compound  case  functional  shortest distance from the molecule's H to an inhibitor's C [Å]  Hf height of the precursor above the pristine layer's top heavy atom [Å]  net charge of the adsorbed molecule by Bader charge analysis [e]
clean copper (111) surface  tetrakis(dimethylamido)hafnium adsorbed on a full inhibitor layer of pyrrole (bound by pyrrole → C4H4N* + ½ H2; 4.0 per nm²), in-plane cell area 1.48 nm²  r2SCAN+rVV10  2.63  2.5  0.07